Simulation summary

1. Ga3AlAs4 [Pmm2], +3% uniaxial strain along [100]: PET-OMAD-S (machine-learned potential) volume 23.1 Å³/atom
2. alpha-germanium(IV) nitride, +3% isotropic strain within the (11-20) plane: PBEsol volume 12.9 Å³/atom